| compound | symmetry | system | functional | remark | result |
|---|---|---|---|---|---|
| Mg5Y | Cmmm | +3.6% shear strain between [001] and [100] | AM05 | - | D(E) averaged from about 0.2 eV below to about 0.2 eV above EF 0.606 states/eV per atom |
| AgCaSiGe2 | I4mm | - | hybrid DFT (HSE06) | - | D(E) averaged from about 0.2 eV below to about 0.2 eV above EF 0.202 states/eV per atom |
| LaAu2Cd | Fm-3m | - | WC | - | D(E) averaged from about 0.2 eV below to about 0.2 eV above EF 0.757 states/eV per atom; average Fermi velocity 5.679 10⁵ m/s |
| Ni2ZrLaGe2 | P-3m1 | - | DFT (LDA) | - | D(E) averaged from about 0.2 eV below to about 0.2 eV above EF 0.612 states/eV per atom |
| ordered ZrS0.5Se0.5Te | P3m1 | ε_[11-20] = -0.8%, uniaxial | r²SCAN+D3(BJ) | - | D(E) averaged from about 0.2 eV below to about 0.2 eV above EF 0.380 states/eV per atom; total energy per atom referenced to zero strain 0.442 meV/atom; uniaxial stress (+ tensile, − compressive) -0.605 GPa |
| CoZr2 | I4/mcm | - | DFT (LDA) | - | D(E) averaged from about 0.2 eV below to about 0.2 eV above EF 1.200 states/eV per atom |
| Heusler Fe2MnSi | - | ε_[001] = +1.5%, uniaxial | r²SCAN+SOC | - | D(E) averaged from about 0.2 eV below to about 0.2 eV above EF 0.799 states/eV per atom; maximum local spin moment 2.810 μB; largest orbital moment magnitude on any atom 0.017 μB |
| NiRhIrTa | Pmmm | - | hybrid DFT (HSE06) | - | D(E) averaged from about 0.2 eV below to about 0.2 eV above EF 0.557 states/eV per atom; average Fermi velocity 3.812 10⁵ m/s |
| Mo7Ti | P4/mmm | - | HISS+SOC | - | D(E) averaged from about 0.2 eV below to about 0.2 eV above EF 0.356 states/eV per atom |
| NbNi5 | F-43m | at 2 GPa | DFT (r2SCAN) | - | D(E) averaged from about 0.2 eV below to about 0.2 eV above EF 0.708 states/eV per atom |
| 3R-TaSe2 | R3m | - | HSEsol | - | D(E) averaged from about 0.2 eV below to about 0.2 eV above EF 0.639 states/eV per atom; average Fermi velocity 3.345 10⁵ m/s |
| Cd2Ti | P4/nmm | using the TiAg2 cell parameters | DFT (r2SCAN) | - | D(E) averaged from about 0.2 eV below to about 0.2 eV above EF 0.618 states/eV per atom; orientationally averaged unscreened plasma frequency 4.756 eV; ħω_p,ab 4.946 eV; unscreened plasma frequency along c 4.352 eV; direction-averaged ρλ 12.21 10⁻¹⁶ Ω m²; (ρλ)_ab 11.86 10⁻¹⁶ Ω m² |
| NiB | Cmcm | +4.5% shear strain between [010] and [100] | DFT-PBEsol | - | D(E) averaged from about 0.2 eV below to about 0.2 eV above EF 0.289 states/eV per atom; average Fermi velocity 4.549 10⁵ m/s; total energy per atom referenced to zero strain 6.912 meV/atom; σ_shear 6.290 GPa |
| WPt | Pmma | - | DFT (r2SCAN) | - | D(E) averaged from about 0.2 eV below to about 0.2 eV above EF 0.587 states/eV per atom; average Fermi velocity 4.347 10⁵ m/s |
| LuCuGe | P63/mmc | on the lattice of LuCuSi | DFT-PBEsol | - | D(E) averaged from about 0.2 eV below to about 0.2 eV above EF 0.342 states/eV per atom |
| AlCuV2 | P4/mmm | - | LDA (VWN) | - | D(E) averaged from about 0.2 eV below to about 0.2 eV above EF 0.923 states/eV per atom; average Fermi velocity 2.998 10⁵ m/s |
| ZnAu2Cu | I-4m2 | - | DFT (LDA) | - | D(E) averaged from about 0.2 eV below to about 0.2 eV above EF 0.303 states/eV per atom; average Fermi velocity 11.01 10⁵ m/s |
| Pt2HfSe3Te3 | P3m1 | - | HSE06+D3(BJ) | - | D(E) averaged from about 0.2 eV below to about 0.2 eV above EF 0.140 states/eV per atom |
| SnAl3Co4 | P4/mmm | using the Co4Al3Ge cell parameters | PBEsol+SOC | - | D(E) averaged from about 0.2 eV below to about 0.2 eV above EF 0.545 states/eV per atom; maximum local spin moment 0.466 μB; largest orbital moment magnitude on any atom 0.021 μB |
| NiCuH3 | Pm-3m | - | WC | - | D(E) averaged from about 0.2 eV below to about 0.2 eV above EF 0.150 states/eV per atom |
| Pt2Mn3 | P4/mmm | using the Mn3Ni2 cell parameters | DFT-PBEsol | - | D(E) averaged from about 0.2 eV below to about 0.2 eV above EF 1.265 states/eV per atom; spin polarisation near the Fermi level 17.75 %; maximum local spin moment 3.096 μB |
| In2AlBi3 | Cm | - | DFT (LDA) | - | D(E) averaged from about 0.2 eV below to about 0.2 eV above EF 0.407 states/eV per atom |
| WC-type MoN | P-6m2 | - | r²SCAN+rVV10 | - | D(E) averaged from about 0.2 eV below to about 0.2 eV above EF 0.528 states/eV per atom; average Fermi velocity 6.526 10⁵ m/s |
| GaCuAgIr | F-43m | using the IrPdCuGa cell parameters | DFT (r2SCAN) | - | D(E) averaged from about 0.2 eV below to about 0.2 eV above EF 0.336 states/eV per atom; average Fermi velocity 8.014 10⁵ m/s; orientationally averaged unscreened plasma frequency 7.059 eV; direction-averaged ρλ 8.931 10⁻¹⁶ Ω m² |
| Bi2Fe | Pnnm | - | BEEF-vdW | - | D(E) averaged from about 0.2 eV below to about 0.2 eV above EF 0.817 states/eV per atom; spin polarisation near the Fermi level -32.86 %; maximum local spin moment 1.938 μB |
| GaZr | P4/mmm | using the ZrAl cell parameters | BEEF-vdW | - | D(E) averaged from about 0.2 eV below to about 0.2 eV above EF 0.674 states/eV per atom; average Fermi velocity 5.392 10⁵ m/s; orientationally averaged unscreened plasma frequency 5.667 eV; ħω_p,ab 6.109 eV; unscreened plasma frequency along c 4.658 eV; direction-averaged ρλ 9.741 10⁻¹⁶ Ω m² |
| Al2RuTi3N2 | P3m1 | - | DFT-PBEsol | - | D(E) averaged from about 0.2 eV below to about 0.2 eV above EF 0.602 states/eV per atom; arithmetic mean of the Voigt and Reuss shear moduli 98.17 GPa; polycrystalline Young's modulus (Hill) 245.3 GPa; C11 282.2 GPa; C12 95.49 GPa; C13 103.4 GPa |
| Al3Ru3W2 | P-6m2 | - | DFT (LDA) | doubtful | D(E) averaged from about 0.2 eV below to about 0.2 eV above EF 0.642 states/eV per atom |
| ZnAuTiMg | F-43m | using the MgZrAuZn cell parameters | DFT (r2SCAN) | - | D(E) averaged from about 0.2 eV below to about 0.2 eV above EF 0.532 states/eV per atom; average Fermi velocity 4.030 10⁵ m/s |
| NiMoTi | Fmmm | - | WC | - | D(E) averaged from about 0.2 eV below to about 0.2 eV above EF 1.083 states/eV per atom |
| Al2RhNb | P4/mmm | - | revTPSS | - | D(E) averaged from about 0.2 eV below to about 0.2 eV above EF 0.386 states/eV per atom |
| NiRuTiW | Pmmm | - | DFT-PBEsol | - | D(E) averaged from about 0.2 eV below to about 0.2 eV above EF 0.917 states/eV per atom; average Fermi velocity 4.230 10⁵ m/s; arithmetic mean of the Voigt and Reuss shear moduli 73.25 GPa; polycrystalline Young's modulus (Hill) 200.1 GPa; orientationally averaged unscreened plasma frequency 6.293 eV; direction-averaged ρλ 6.059 10⁻¹⁶ Ω m² |